Computed values

HSE run on In₂Se₃(010) (space group Cc, monoclinic), InSe₂-terminated, with Se beneath, from the bulk band edges finished: ionization potential = 5.9 eV
HSE run on Sn₆SiO₈(110) (space group F-43m, cubic), terminated by 2 Sn, with O beneath, from the bulk band edges finished: ionization potential = 5.3 eV
r²SCAN run on GaAl₃O₆(0001) (space group R-3, rhombohedral), Al-terminated, with 3 O, Al and Al beneath, from the bulk band edges finished: ionization potential = 7.1 eV
r²SCAN run on Mg₂SiO₄(10-10) (space group P-3m1, trigonal), SiO-terminated, with 2 O beneath, from the bulk band edges finished: ionization potential = 8.3 eV